First-principles data

We ran HISS on O-deficient site (V_O) with 2 H added, close to the a-HfO2/a-SiO2 interface (depth in a-HfO2 = 0.3 Å, relative to interface 1) (remark: one site in one model; the same calculation in HSE06 missed its lab check) and found that its defect level (+2/0) above E_V of a-HfO2 is 3.42 eV and its defect level (0/-2) above E_V of a-HfO2 is 5.15 eV.

When the gas-phase formation of Ga(NH2NH)(CH3)2 and CH4 from Ga(CH3)3 and N2H4 by protonolysis is calculated with ωB97M-V//ωB97X-D3(BJ), the heat of reaction ΔH at 298 K is -65.4 kJ mol⁻¹, the Δ_rG(100 °C, 1 bar) is -56.6 kJ mol⁻¹, the Δ_rG(200 °C, 1 bar) is -54.6 kJ mol⁻¹, the Δ_rG(300 °C, 1 bar) is -52.6 kJ mol⁻¹ and the Δ_rG(400 °C, 1 bar) is -50.7 kJ mol⁻¹.

We ran PBEsol + dilute-defect thermodynamics on Hf vacancy in Al3Hf in I4/mmm (D022 structure) (remark: not checked against measurements) and found that its effective energy of formation of the defect at low temperature, stoichiometric crystal is 1.88 eV.

We ran RPBE//rev-vdW-DF2 on the reaction AlCl3* → AlCl2* + Cl* on Al-terminated θ-CuAl2(001) (remark: this method puts whole depositions too far uphill) and found that its surface reaction energy ΔE, each adsorbate in its own cell is 0.00 eV.

When LaNi2AsN in Cmcm, No. 63 (r2SCAN-optimized geometry with lattice parameters a < c < b) is calculated with HSE06, the ballistic-limit conductance per cross-sectional area, current crossing the (111) plane is 0.508 ×10¹⁵ S/m².

We ran r2SCAN+rVV10 on tetragonal (P42/nmc) ZrO2 with Mg on 6.25% of the cation sites and compensating vacancies on 3.12% of the O sites (clamped to the polar phase's (001) plane at +2% biaxial strain, in its own lowest orientation, one quasi-random Zr30Mg2O62 cell) (remark: the tetragonal cell is distorted, and is tetragonal only on average) and found that its effective coordination number of Mg is 4.7, its average first-shell bond length of Mg is 2.071 Å, its effective coordination number of Zr is 6.2, its average first-shell bond length of Zr is 2.146 Å, its effective coordination number of O is 3.2 and its average first-shell bond length of O is 2.144 Å.

We ran r2SCAN+rVV10 on the ligand transfer O* + Hhfac → O-H* + hfac*, which hands hfac to a top Zr atom (originally bonded to 6 O) on clean monoclinic ZrO2(-111) surface (cell area 1.33 nm²) and found that its length of the newly formed O-Zr bond in the product is 2.26 Å and its length of the newly formed H-O bond in the product is 0.97 Å.

We ran ωB97M-V//r2SCAN+rVV10 on CF on an a-Al2O3 surface with an OH density of 7.2 nm⁻² (coverage 0.90 × 10¹⁴ cm⁻², molecular state) (remark: not checked against measurements; one small patch, and a learned potential made the glass; the surface is metastable, as it has a lower form; at best metastable, as a reacted form is lower in r2SCAN+rVV10; a bond of the surface opens) and found that its E_ads (negative for stable adsorption) is -1.38 eV.

When a free-standing (110) film of 8 cation layers cut from cubic (fluorite, Fm-3m) CeO2 (with 2 H2O taken up on each face per 42 Å² cell) is calculated with one-shot HSE06 on r2SCAN+rVV10 orbitals and geometries (remark: the same calculation in r2SCAN+rVV10 missed its lab check), the specific surface energy (mean of both faces, relative to the crystal and free H2O at 0 K) is 0.4 J/m2 and the mean H2O uptake energy per molecule, relative to the adsorbate-free film (negative if downhill) is -1.023 eV.

When Si-terminated fluorite NiSi2(111) with a flat, clean surface (cut with its top layer 0.78 Å above the next (Ni) layer, primitive surface cell) is calculated with LAK + Boltzmann transport (remark: the same calculation in r2SCAN missed its lab check on pure metals), the 1 - p (0 for a specular surface) is 0.506, the (ρ_film − ρ_0)·t/2 for a thick film with two identical surfaces is 15.86 μΩ cm nm, the diffuse scattering fraction 1 - p before relaxation (0 for specular scattering) is 0.508 and the (ρ_film − ρ_0)·t/2 for a thick film with two identical, totally diffuse surfaces is 31.33 μΩ cm nm.

When a Ga atom (neighbours O at 1.87, 1.97, 2.03 and 2.10 Å; H at 1.55 Å; nearest metal Ga at 2.78 Å; 1.55 Å from the defect) at interstitial H (charge -1; as H on metal; nearest metals Ga at 1.5 Å, Ga at 2.2 Å, Ga at 2.8 Å, Ga at 3.1 Å and Ga at 3.7 Å) in a-InGaO (In:Ga = 1:2) is calculated with HSE06 ΔSCF on r2SCAN geometries (remark: not checked against measurements; a learned potential made the glass; usually not the lowest form at this charge; includes a lasting rearrangement of the glass; without the cell's charged background, about 0.2 eV higher per unit of positive charge), the E_B(Ga 2p) − ⟨E_B(Ga 2p, defect-free film)⟩ is -0.57 eV.

We ran B3LYP-D4/C-PCM on hydrolytic cleavage of the aluminum–antimony bond of the AlSb model compound Al(OH)2(H2O)-SbH2 by H2O in an aqueous medium (pure-water hydrolysis, 3 explicit water molecules added) (remark: this method missed its lab check; the metal has fewer neighbors than in many solids, so may react far more easily than its film; the metal may hold too few waters; ωB97M-V's barriers on metals are below measured ones) and found that its increase in Gibbs energy at 25 °C across the pair of points setting the barrier in ωB97M-V is 38.0 kJ mol⁻¹.

We ran RPBE//r2SCAN+rVV10 on the reaction O-H* + SiH2(NEt2)2 → O-SiH(NEt2)2* + H2 (first ligand exchange) on amorphous SiO2 with 4.1 × 10¹⁴ OH groups/cm² (simulation cell of area 1.45 nm²) (remark: not checked against measurements; one patch of a glass that a learned potential made) and found that its reactant E_ad (negative for exothermic adsorption) is 0.23 eV, its ΔE from infinitely separated reactants to infinitely separated products is -0.48 eV, its ΔE from infinitely separated reactants to infinitely separated products for the best of the sites tested is -0.65 eV, its ΔE (separated reactants → adsorbed products, before desorption) is -0.44 eV and its energy cost of releasing the product molecule from the surface into the gas phase is -0.04 eV.

We ran r2SCAN+rVV10 on a 180°-twisted (antiparallel) SnSe2 bilayer whose stacking slides from AbC AcB to AbC BaC (under -4% biaxial strain, stacking listed bottom to top, anions in uppercase) (remark: not checked against measurements) and found that its shear domain wall energy (Frenkel-Kontorova model) is 0.726 eV/nm, its line energy of a tensile domain wall in the Frenkel-Kontorova model is 1.227 eV/nm and its tensile DW width (FK model) is 7.26 nm.

When a shorted metal-ferroelectric-metal structure of Pca2_1 HfO2(001) with B-terminated ZrB2(0001) as top and bottom electrodes (8 cation planes thick, AlB2-type ZrB2 strained to fit the film, abrupt single-domain model, polarization counted from cubic fluorite, at the interface that the polarization points away from) is calculated with r2SCAN+rVV10 (remark: not checked against measurements), the distance along the interface normal from the film's last cations to the 1st electrode layer is 2.41 Å, the Δz_buckling (first electrode layer) is 0.24 Å, the net Bader charge on the half of the electrode adjacent to the interface is 5.10 e/nm², the average atoms-in-molecules (AIM) charge q(O) of the film's outermost oxygen is -1.58 e and the max. height of film O above the film's terminating cation layer is 1.23 Å.

When the band of the rock of BH2 bonded to two Si (one mode per cell) at the reacting site after the step BH3(g) + H* → BH2* + H2(g) (at a surface Si atom) on H-terminated Si(001)-(2×1) (simulation cell of 2.4 nm²) is calculated with r2SCAN+rVV10 (remark: the product may have lower forms), the ω_harm is 551 cm⁻¹ and the ν̃_harm with H replaced by ²H is 420 cm⁻¹.

We ran r2SCAN+rVV10 on the reaction P-O + NH3 → P-NH2 + H-O of one molecule with one P-O bond in phosphosilicate glass (P/Si molar ratio 0.125, simulated as Si32P4O74) (for one 1.59 Å P–O bond chosen for its low-energy transition state, attacked P coordinated by 4 O, leaving O by 2 P, P–O–P angle 132°) (remark: the glass is a bond-switching model) and found that its ΔE_ZPE (free gas + empty glass → pre-reactive complex) is 0.10 eV and its ZPE correction to the reaction energy (from the gas-phase molecule and pristine glass) is 0.12 eV.

We ran r2SCAN+rVV10//rev-vdW-DF2 on atomic Si adsorbed on Si-terminated tetragonal WSi2(112) (remark: the same calculation in rev-vdW-DF2 missed its lab check) and found that its ΔE_f [SiH4(g)/H2(g) reference] is -0.06 eV.

We ran ωB97M-V//ωB97X-D3(BJ) on gaseous Sb(vinyl) (name: vinylantimony) and found that its Sb 5p character of the added electron's orbital in the geometry-optimised anion is 88 %, its C 2p character of the added electron's orbital in the geometry-optimised anion is 11 % and its rms radius of the anion orbital holding the extra electron after geometry relaxation is 2.1 Å.

When the band of the antisymmetric deformation of GeH3 bonded to Si (4 modes per cell) at the reacting site after the step Ge2H6(g) → GeH3* + GeH3* (at the two atoms of one dimer (bare Si and bare Si)) on Si0.25Ge0.75(001)-(2×1) with all other surface sites capped by H (simulation cell of 2.5 nm²) is calculated with rev-vdW-DF2 (remark: the product may have lower forms), the intensity-weighted mean harmonic frequency is 847 cm⁻¹.

We ran scalar-relativistic r2SCAN on an isolated pair of neutral He and Te atoms (lowest electronic state found, classical scattering by the repulsive part of the potential, by centre-of-mass energy) (remark: not checked against measurements) and found that its σ_MT(E = 100 eV) is 1.82 Å², its σ_MT(E = 300 eV) is 0.918 Å², its σ_MT(E = 1000 eV) is 0.369 Å² and its σ_MT(E = 3000 eV) is 0.138 Å².

We ran HSE06 on an O vacancy holding one H (charge 0; as H on metal; the missing O was bonded to 1 In, 1 Ga and 2 Zn; nearest metals Zn at 1.7 Å, Zn at 1.9 Å, Ga at 2.2 Å, In at 2.3 Å and Zn at 2.8 Å) in amorphous mixed oxide of indium, gallium and zinc in the atomic proportions 1:3:6 (remark: not checked against measurements; a learned potential made the glass; it may ionize in a larger cell) and found that its relative energy E_rel (zero at the mean of the two neighboring charge states, positive for a never-stable form) is 0.73 eV.

We ran transition-state theory on optB88-vdW//r2SCAN+rVV10 on tetrakis(ethylmethylamido)hafnium adsorbed on a full inhibitor layer of ethanol (bound by EtOH → C2H5O* + ½ H2; 6.7 per nm²) on W(110) (clean surface) (supercell area 1.48 nm², p_gas = 10 Pa) (remark: not checked against measurements; with estimated vibrations) and found that its base-10 logarithm of the equilibrium fractional coverage of the intact adsorbate at 250 °C, without reactions is -7.8.

When a surface Zn atom (bonded to H and 3 O; 1.6 Å below the adsorbate-free surface's top heavy atom) beside intact adsorbed SiH3(NiPr2) on clean a-InGaZnO4 slab (surface concentration Γ = 0.86 nm⁻²) is calculated with r2SCAN on r2SCAN+rVV10 geometries (remark: one small patch, and a learned potential made the glass; partly dissociated, with a bond stretched by over 18%; at best metastable, as a reacted form is lower; a bond of the surface opens), the initial-state Bader charge of Zn (no core hole) is 1.18 e and the Bader atomic charge q(Zn) in the core-hole final state, hole charge counted is 1.75 e.